Calculated properties

According to transition-state theory on optB88-vdW//r²SCAN+rVV10, the reaction [C2H3O2]* + CoCp2 → C5H5* + [C2H3O2]Co(C5H5) (CoCp2 = bis(cyclopentadienyl)cobalt) at a full inhibitor layer of acetic acid (bound by AcOH + OH* → C2H3O2* + H2O; 0.7 per nm²) on methylated amorphous SiO2 (a model of SiOCH), with 2.8 Si-CH3 and 1.4 OH per nm² (1.45 nm² cell, gas at 10 Pa) (remark: not checked against measurements; a higher saddle may lie on the way; from a constrained structure, not a true saddle; its electronic state is in doubt; one patch of a glass that a learned potential made; the by-product is still bonded; the slab may have a lower form; with estimated vibrations) has a log10 of the net rate per site in s⁻¹ at 150 °C, for this reaction in the absence of competing ones of -25.6, a log10 of the net rate per site in s⁻¹ at 250 °C, for this reaction in the absence of competing ones of -20.7 and a log10 of the net rate per site in s⁻¹ at 350 °C, for this reaction in the absence of competing ones of -17.4.